Calculated properties

HSE predicts that Mg$_2$Hg$_4$Se$_5$S (No. 1) has an atomic volume of 28 Å³ per atom.